According to r2SCAN meta-GGA, the (012) surface of V5AlC2 [Immm] has a surface energy of 2.70 J/m2.
At the r2SCAN meta-GGA level, HgPPt5 [No. 123] shows a bulk modulus of 218 GPa.